Calculated properties

We ran transition-state theory on r2SCAN+rVV10 on HfCl4 adsorbed on a full inhibitor layer of 1,3-dimethylimidazol-2-ylidene (bound by IMe → C5H7N2* + ½ H2; 3.4 per nm²), less one molecule per cell, on bare copper(111) (10 Pa gas pressure, 1.48 nm² cell) (remark: not checked against measurements; with estimated vibrations) and found that its log10 of the equilibrium fractional coverage by the intact molecule, ignoring reactions (250 °C) is -0.7.
We ran RPA+rSE@PBEsol//r2SCAN+rVV10 on BCl3-adsorbed hydroxylated m-HfO2 (-111) surface, 2.3 bridging and 2.3 terminal OH groups/nm² (molecular adsorbate, areal density 0.76 nm⁻²) (remark: not checked against measurements; a bond of the surface opens) and found that its adsorption energy (negative if bound) is -2.27 eV.
We ran CCSD(T)//ωB97X-D3(BJ) on the gas-phase ion-pair formation e⁻ + CoI(CO) → Co(CO)⁺ + I⁻ + e⁻ (remark: not checked against measurements) and found that its thermochemical threshold energy at 0 K is 7.41 eV.
When antipolar orthorhombic (Pbca) HfO2 with Sr on 6.25% of the cation sites and compensating vacancies on 3.12% of the O sites, with the dopants filling adjacent cation planes in turn, normal to the polar phase's b axis (stress-free, Hf30Sr2O62 cell) is calculated with DFT-PBEsol (remark: not checked against measurements), the energy relative to the polar Pca21 phase is -19.5 meV per formula unit.